Ti2Pd2AlP in R3m | GW (G0W0@PBE) | calculated band gap: 0.78 eV
trigonal K2TeO3 in P-3, under biaxial strain of -4.5% in the (0001) plane, other dimensions fixed | HSE06@PBE | calculated band gap: 4.67 eV
KYHf2O6 in P4/mmm | DFT (PBEsol) | calculated band gap: 3.07 eV
tetragonal ordered Cd0.5Hg0.5I2 in P-4m2, under biaxial strain of -2.25% in the (001) plane, other dimensions fixed | HSE06@PBE | calculated band gap: 2.37 eV
tetragonal VO2 in I4/m | DFT (PBEsol) | calculated band gap: 0.00 eV; vs observed: VO2 (phase not stated): band gap 0.6 eV (insulating phase)
MnNiF4 in Cmmm, +2.25% biaxial strain in the (100) plane | HSE06 hybrid DFT | calculated band gap: 4.02 eV
orthorhombic Ba3Al2Si2 in Immm | WC | calculated band gap: 0.00 eV
cubic LaAlO3, (001)-plane biaxial strain: -1.5% | HSE06@PBE | calculated band gap: 4.87 eV; vs observed: unstrained LaAlO3 (perovskite, R-3c): band gap 5.6 eV
monoclinic AuAg2Cu2In7 in P2, P = 4 GPa | DFT (PBEsol) | calculated band gap: 0.00 eV
rhombohedral LaBiAl2O6 in R32, +3.38% shear, axes [1-100] and [0001] | HSE06 hybrid DFT (remark: doubtful: the cells may differ in a second way, such as a distortion that only some of them made, so their differences needn't come from the stated change) | calculated band gap: 4.00 eV
Sc2InN3 in P-3m1, on the lattice of Sc2GaN3 | r2SCAN meta-GGA | calculated band gap: 1.38 eV
alpha-cristobalite SiO2 | r2SCAN meta-GGA | calculated band gap: 6.21 eV; vs observed: SiO2 (amorphous): band gap 9.1 eV